Computed values

| crystal | space group | functional | result | experimental value |
|---|---|---|---|---|
| fcc Hg | Fm-3m | the RPA on formation and cohesion (on r2SCAN's orbitals) | RPA atomization energy per atom 0.39 eV atom⁻¹; formation energy E$_{f}$ at the RPA level 0.00 eV atom⁻¹ | Hg (solid, R-3m): cohesive energy = 68 kJ/mol |
| Hf3Se4 | Cmmm | the RPA on formation and cohesion (on r2SCAN's orbitals) | RPA atomization energy per atom 5.30 eV atom⁻¹; formation energy E$_{f}$ at the RPA level -1.23 eV atom⁻¹ | - |
| InCdY | P$\bar{3}$m1 | the RPA on formation and cohesion (on r2SCAN's orbitals) | RPA atomization energy per atom 3.05 eV atom⁻¹; formation energy E$_{f}$ at the RPA level -0.467 eV atom⁻¹ | - |
| full-Heusler FeCo$_{2}$Si | - | the RPA on formation and cohesion (on r2SCAN's orbitals) | RPA atomization energy per atom 4.57 eV atom⁻¹ | - |